First-principles data

| Formula | Space group | Case | Theory | Remark | Result |
|---|---|---|---|---|---|
| alpha-cristobalite SiO2 (101) surface, single silanol coverage 4.9 /nm² | - | reaction O-SiH2(NMe2)* + O3 → O-SiH(NMe2)(OOOH)* (oxidant's insertion; following O-H* + SiH2(NMe2)2 → O-SiH2(NMe2)* + HNMe2; the grafted Si is bonded to one O of the surface), A = 1.63 nm² per surface cell | r²SCAN+rVV10 | not checked against measurements | binding energy before reaction (negative if bound) -0.57 eV; product energy referenced to the separated reactants -3.79 eV |
| substitutional Si on an Hf site with added H near the amorphous HfO2/amorphous InGaZnO4 interface | - | d_int = 2.6 Å (in a-HfO2, from interface #1) | TASK | one site in one model; includes a wider rearrangement of the stack; involves a charge at which the stack's own anions bond to each other; its depth differs with its charge; the same calculation in HSE06 missed its lab check | ε(+3/+1) − E_VBM, a-InGaZnO4 0.25 eV |
| GaF3(01-12) with one added GaF3 unit | - | reaction Ga(C2H5)2* + F* + Zn(C2H5)2(g) → Ga(C2H5)3* + ZnF(C2H5)(g) at the added Ga atom (originally bonded to 6 F), surface area of 2.01 nm² per cell | RPBE//r²SCAN+rVV10 | not checked against measurements; a state may be metastable | reaction energy of ligand uptake 0.84 eV |
| amorphous InGaZnO_x (In/Ga/Zn molar ratio 3/1/2) | - | In atom (bonded to 5 O; 3.97 Å from the defect) at an O vacancy holding two H (charge 0; as two H on metals; the missing O was bonded to 4 In; nearest metals In at 2.1 Å, In at 2.2 Å, In at 2.5 Å, In at 2.5 Å and Ga at 3.6 Å) | r2SCAN meta-GGA | such values missed their lab check, which had only other elements; a learned potential made the glass | ¹¹⁵In quadrupolar coupling constant C_Q -210 MHz; ηQ 0.54 |
| Pca2₁ HfO2 with Sr on 3.12% and Ta on 6.25% of the cation sites | - | zero external stress, one special quasi-random Hf29Ta2SrO64 cell, domain-wall-free switching with interchange of the spacer and polar layers | DFT (PBEsol) | not checked against measurements; another path to the same state is lower | energy barrier to polarisation reversal, ΔEb 75.5 meV per formula unit |
| inward O diffusion at the tetragonal MoSi2(110) surface with Mo/Si termination | - | weakest-bound O_ads of 5 per cell (9.3 atoms nm⁻²), starting in the first 2.15 Å below the surface and ending 2.15–4.3 Å below it, both at minimum-energy sites, coadsorbates staying on the surface | rev-vdW-DF2 | not checked against measurements; metastable, as a structure with a displaced host atom lies lower; the saddle leads to a state with a displaced host atom; not the effective barrier, as the route passes a lower minimum that would trap the atom | energy of the saddle point relative to the starting site, without zero-point energy 2.65 eV |
| (110) facet of α-PdCl2 | - | reaction Pd* + Cl* + H2(g) → PdH* + HCl(g) at a top Pd atom (originally bonded to 4 Cl), surface area of 1.55 nm² per cell | rev-vdW-DF2//r²SCAN+rVV10 | not checked against measurements | reaction energy of ligand uptake 0.79 eV |
| HfO2 | Pca21 | Ti on Hf's site next to a vacancy of O, charge -1, spin 1/2, on the O site with 4 Hf at a mean 2.18 Å, about C1 symmetry, nucleus: Ti with 6 O at 1.99 to 2.56 Å, part of the defect and with the most spin | HSE06 hybrid DFT | transition-metal guests' couplings missed their lab check; the electron may be partly the host's own; the orbital term is left out, and may be large | A_dip(⁴⁷Ti) (A∥ = A_iso + 2A_dip) 15.8 MHz |
| alpha-alumina | R-3c | La_Al-La_Al, most favourable atomic arrangement for each defect charge | HSE06 hybrid DFT | the supercell may bias an open shell's anisotropy; not checked against measurements | (0/-1) charge transition level above the VBM at -1.5% hydrostatic volume change 8.150 eV; CTL (0/-1) referenced to the valence band edge, -2% in-plane biaxial strain on (001) 8.027 eV; CTL (0/-1) from the valence band edge at -1% strain, [100] uniaxial loading, most favourable orientation 8.034 eV; CTL (0/-1) from the valence band edge at +1% strain, [100] uniaxial loading, most favourable orientation 8.002 eV |
| iron disilicide | P4/mmm | randomly distributed substitutional Si on Fe sites, defect concentration 19% on the Fe sublattice, 6.2 per 100 sites overall, FM starting configuration | DFT (PBEsol) | a cell changed shape, which a film might not allow | atomic RMSD from ideal lattice sites 0.25 Å; max. principal strain vs. ideal crystal of equal volume, any cell, ±2 % points 3.4 % |
| Si-doped monoclinic Hf0.75Zr0.25O2 (P21/c) with 3.12% of cation sites substituted | - | fully relaxed, single Hf23Zr8SiO64 SQS | DFT-LDA | - | mean static relative permittivity at constant strain 18.2; lowest principal clamped static permittivity ε^S 15.2; intermediate principal static dielectric constant at constant strain 18.5; maximum principal static dielectric constant, strain-clamped 21.0 |
| gaseous InH2I | - | name: dihydridoiodoindium | binary-encounter-Bethe (BEB) theory on G0W0 levels//ωB97X-D3(BJ) | not checked against measurements | total electron-impact ionization cross section at 10 eV 0.134 Å²; total electron-impact ionization cross section at 12 eV 1.28 Å²; total electron-impact ionization cross section at 15 eV 3.26 Å²; total electron-impact ionization cross section at 20 eV 5.90 Å²; total electron-impact ionization cross section at 30 eV 8.89 Å²; total electron-impact ionization cross section at 50 eV 10.8 Å² |
| F-43m InSb containing 2.3×10²⁰ cm⁻³ of Te_Sb defects (1.56% of Sb sites) | - | regular array of uncharged dopant atoms, r2SCAN+rVV10-optimized cell of the undoped host, spin-orbit effects omitted | r2SCAN meta-GGA | not checked against measurements | calculated energy gap of the pure host crystal 0.106 eV |
| O vacancy near the interface of nitrided SiO2 on 4H-SiC(11-20) | - | interface 1, depth 3.4 Å into a-SiO2, 2 silicon neighbors | TASK | one site in one model; one charge is only metastable; the same calculation in HSE06 missed its lab check | ε(+2/+1) − E_VBM, 4H-SiC -0.36 eV; ε(+2/0) − E_VBM, 4H-SiC -0.79 eV; ε(+1/0) − E_VBM, 4H-SiC -1.21 eV |
| bimolecular gas-phase exchange RuH3Cl + SiH4 → RuH4 + SiH3Cl | - | - | ωB97M-V//ωB97X-D3(BJ) | not checked against measurements; a species has a lower, rearranged form; a species is a high-lying singlet, not what would really form | H(products) − H(reactants) at 298 K -17.1 kJ mol⁻¹; molar Gibbs energy change on reaction at 100 °C and a pressure of 1 bar -16.6 kJ mol⁻¹; molar Gibbs energy change on reaction at 200 °C and a pressure of 1 bar -16.3 kJ mol⁻¹; molar Gibbs energy change on reaction at 300 °C and a pressure of 1 bar -16.1 kJ mol⁻¹; molar Gibbs energy change on reaction at 400 °C and a pressure of 1 bar -15.8 kJ mol⁻¹ |
| molybdenum mononitride | Pnma | Ta_Mo defect, rich limits from the elemental reference phases or the onset of spontaneous vacancy formation, neglecting secondary compound phases | optB86b-vdW on r²SCAN geometries | not checked against measurements; the perfect host can distort, which makes this less sure | Ta impurity formation energy in the Mo-rich limit, referenced to bulk Ta -1.09 eV; Ta impurity formation energy in the N-rich limit, referenced to bulk Ta -2.17 eV |
| substitutional N on an O site with added F near the amorphous HfO2/amorphous In2O3 interface | - | d_int = 0.6 Å (in a-In2O3, from interface #1) | HSE06 hybrid DFT | one site in one model; shallow levels aren't counted; the defect moves or rebonds away from this site; a more oxidized form may be more stable; its depth differs with its charge | charge state stable throughout the band gap of amorphous In2O3 4 e |
| amorphous oxide of In and Zn in the atomic ratio 2:1 | - | H atom (neighbours In at 1.81 Å (which has 5 O), Zn at 2.19 Å (4 O); nearest O at 2.47 and 2.59 Å) at interstitial H (charge -1; as H on metal; nearest metals In at 1.8 Å, Zn at 2.2 Å, Zn at 2.5 Å, In at 2.7 Å and In at 3.0 Å) | LAK on r²SCAN geometries | such values missed their lab check, which had only other elements; a learned potential made the glass; usually not the lowest form at this charge; includes a lasting rearrangement of the glass | ²H QCC (C_Q) 0.050 MHz; ηQ 0.03 |
| ZnEt2 adsorbed on β-Si3N4(0001) with 6.0 Si-H and 6.0 NH per nm² | - | adsorbed without dissociation, 0.67/nm² | r²SCAN+rVV10 | - | net QTAIM charge of the adsorbate -0.02 e; adsorption-induced vacuum level shift 0.08 eV |
| initially clean W(110) with 14.2 Cl atoms added per nm² | - | recoil ejection of Cl from the surface, topmost Cl, bonded to 1 surface W atom, initial velocity along the outward normal, 0.85 nm² supercell, T = 0 K | PBEsol on r²SCAN geometries | the same calculation in r2SCAN missed its lab check on differences between elements' cohesive energies | energy cost of removing a neutral chlorine atom with all atomic positions fixed 4.46 eV |
| gas-phase reaction Si(CH3)3(N(CH3)2) + SiCl(OSiH3)3 → SiCl(CH3)3 + Si(OSiH3)3(N(CH3)2) | - | second reactant: a molecular model of a chloride; surface modeled: silica | transition-state theory with Eckart tunneling on PBE0-D3(BJ)//ωB97X-D3(BJ) | not checked against measurements; part of the path wasn't followed, so the barrier may be higher | log10 k at 100 °C (high-pressure limit, k in cm³ molecule⁻¹ s⁻¹) -32.7; log10 k at 200 °C (high-pressure limit, k in cm³ molecule⁻¹ s⁻¹) -29.7; log10 k at 300 °C (high-pressure limit, k in cm³ molecule⁻¹ s⁻¹) -27.7; log10 k at 400 °C (high-pressure limit, k in cm³ molecule⁻¹ s⁻¹) -26.2 |
| the reaction Rh(CH2CHCH2)3* + O* → Rh(CH2CHCH2)2* + CH2CHCH2O* on Rh(111) precovered with 10.2 O per nm² | - | 1.57 nm² cell | harmonic transition-state theory on optB88-vdW//rev-vdW-DF2 | the same calculation in rev-vdW-DF2 missed its lab check on clean surfaces' barriers; an adsorbed state may be short-lived; only an estimate, as no saddle converged; may be too fast, as any rise to the separated fragments isn't counted | log10 of the forward rate coefficient in s⁻¹ per surface site at 200 °C, for unit coverages of the reactants 2.2; log10 of the forward rate coefficient in s⁻¹ per surface site at 300 °C, for unit coverages of the reactants 4.2; log10 of the forward rate coefficient in s⁻¹ per surface site at 400 °C, for unit coverages of the reactants 5.6 |
| amorphous oxide of In and Ga in the atomic ratio 2:1 | - | In atom (bonded to 5 O; 3.61 Å from the defect) at an O vacancy holding one H (charge -1; as H on metal; the missing O was bonded to 2 In and 1 Ga; nearest metals Ga at 1.9 Å, In at 2.2 Å, In at 2.3 Å, In at 3.0 Å and In at 3.6 Å) | LAK on r²SCAN geometries | such values missed their lab check, which had only other elements; a learned potential made the glass; it may ionize in a larger cell; metals trap two of the electrons, and in HSE06 such forms are almost never as stable as charge +1; includes a lasting rearrangement of the glass | ¹¹⁵In quadrupolar coupling constant C_Q -157 MHz |
| a-WO3 | - | reaction W-O + NH3 → W-NH2 + H-O of one molecule with one W-O bond, a single typical 1.93 Å bond between the attacked W (bound to 6 O) and the leaving O (bound to 2 W, bond angle 109°) | rev-vdW-DF2 on r²SCAN+rVV10 geometries | barely checked against measurements; a learned potential made the glass; its cells are open ones, with large voids; probably about 0.2 eV too low, to judge by coupled cluster on molecules; the search is unsure in glasses with a metal; the attacked bond doesn't fully break | energy of the transition state with respect to the separated reactants (free molecule and glass) 0.62 eV; energy barrier relative to the most stable pre-reaction complex at the bond 1.36 eV |
| adsorbate-free Ni(111) | - | reaction H2O → OH* + H* (dissociative adsorption), A = 0.83 nm² per surface cell | transition-state theory on rev-vdW-DF2//r²SCAN+rVV10 | r2SCAN+rVV10 missed its lab check on barriers | log₁₀ of the first-order rate constant for reaction from the adsorbed state, in s⁻¹, at 300 °C 6.0; log₁₀ of the first-order rate constant for reaction from the adsorbed state, in s⁻¹, at 400 °C 7.0 |
| hexagonal lanthanum oxide | - | Ni_La defect, charge -1, spin 1, about C3v symmetry, nucleus: O with 5 La at 2.41 to 2.81 Å, 3.56 Å from the atom with the most spin, mean of 3 alike | HSE06 hybrid DFT | - | ¹⁷O principal hyperfine coupling constant (smallest in magnitude) -0.01 MHz; ¹⁷O A-tensor eigenvalue of intermediate magnitude 0.02 MHz; ¹⁷O principal hyperfine coupling constant (largest in magnitude) -1.33 MHz; core contribution to the ¹⁷O Fermi contact term 0.21 MHz |
| beta-gallium oxide | C2/m | Si_O defect, 4i Wyckoff site, 3 Ga neighbours, mean distance 1.87 Å | HSE06 hybrid DFT | - | Si–O nearest-neighbour bond length for charge +6 1.74 Å; magnitude of the Si displacement from its lattice site for defect charge +6 2.13 Å |
| gallium arsenide | F-43m | Au_Ga substitutional defect at a 30° Shockley partial with Ga core, Burgers vector 1/6⟨112⟩, line along ⟨110⟩, glide plane (111), core structure: glide set, with its core atoms paired along the line, one defect per 16.0 Å of line | r2SCAN meta-GGA | - | d_min(Au–X) in bulk, X = any neighboring atom, charge state -1 2.49 Å; Löwdin partial charge of Au in the bulk for the -1 charge state 0.67 e; m_Hirshfeld(Au) in the bulk, q = -1 0.20 μB |
| zincblende silicon carbide | - | P_Si-V_C, 3C polytype, charge 0, spin 1/2, about Cs symmetry, nucleus: Si with 4 C at 1.88 to 1.89 Å, 3.05 Å from the atom with the most spin, mean of 2 alike | PBEsol on HSE06 geometries | another electronic state than HSE06's | spin-up minus spin-down electron count in the atom's Voronoi cell 0.007 electrons |
| P63mc 4H-SiC with 0.781% substitution of C by In (3.8×10²⁰ cm⁻³) | - | periodic supercell, dopant charge state q = 0, h site next to 4 Si, undoped r2SCAN cell parameters, site point group 3m, SOC not included | r2SCAN meta-GGA | not checked against measurements; another form is close in energy, and other methods may prefer it | calculated mean energy of the second-lowest minority-spin impurity band in the gap above the valence band edge 1.62 eV; calculated minimum of the second-lowest minority-spin dopant-induced band in the gap relative to the valence band maximum 1.43 eV; calculated upper band edge of the second-lowest minority-spin defect band in the gap, relative to the valence band top 1.85 eV; filling of the second-lowest spin-minority impurity band within the gap 50 %; on-site In weight of the second-lowest spin-minority impurity band within the band gap 32 %; contribution of the neighbors of In to the second-lowest minority-spin impurity band in the gap 26 % |
| the aqueous cleavage of the B-O bond of B(OH)2-OSi(OH)3 (a cluster model of borosilicate glass) by OH⁻ | - | 2 further explicit waters, etchant at 1 mol/L, associative path | PBE0-D3(BJ)/SMD//B3LYP-D4 | this method missed its lab check | relative Gibbs energy of the pre-reactive complex (25 °C, separated reactants as zero) -41.6 kJ mol⁻¹; ΔG of TS1 for B-O bond formation at 25 °C with respect to the separate reactants 7.8 kJ mol⁻¹; free energy of intermediate 1 (adduct) at 25 °C with respect to the separated reactants 5.6 kJ mol⁻¹; free energy of intermediate 2 (an adduct) with respect to the isolated reactants at 25 °C -38.4 kJ mol⁻¹; Gibbs energy ΔG of the B–O bond-breaking transition state TS3 at 25 °C referenced to infinitely separated reactants 13.9 kJ mol⁻¹; ΔG(separated reactants → product complex) at 25 °C -37.1 kJ mol⁻¹ |
| amorphous In-Ga oxide (In:Ga = 1:1) | - | Ga atom (bonded to 4 O; 3.98 Å from the defect) (the higher in coupling of 2 such) at an O vacancy (charge 0; the missing O was bonded to 1 In and 2 Ga; nearest metals Ga at 1.5 Å, Ga at 1.7 Å, In at 2.3 Å, In at 3.5 Å and In at 3.6 Å) | r2SCAN meta-GGA | such values missed their lab check; a learned potential made the glass | ⁷¹Ga quadrupole coupling C_Q (eQV_zz/h) 21.4 MHz; ηQ 0.53 |